Within DFT (PBEsol), I at the Se position in a sheet of SbSeCl (1 in 10) is found to have a unit-cell parameter a of 3.995 Å, a b of 13.46 Å, a thickness between the outermost atoms of 3.716 Å, an average distance from the dopant site to its 3 nearest neighbors of 3.116 Å and a change in the in-plane area per atom of 2.163 %.